First-principles data

Q: What does DFT-r2SCAN give for a melt-quenched TaN film of about 5 Å thickness between two fcc Rh(111) crystals (minimum energy among 3 small samples, stack listed from the bottom, parallel close-packed rows, electrodes aligned with each other) (remark: a learned potential made the glass)?
A: The mean Bader charge of the interlayer's Ta atoms is 2.03 e and the mean Bader charge of the interlayer's N atoms is -1.59 e.